TiHfW2N4 in No. 25 / PBEsol+DMFT / maximum PM-phase persistent d-shell moment 0.164 μB / largest instantaneous d-electron local moment 1.422 μB / mass enhancement factor 1.095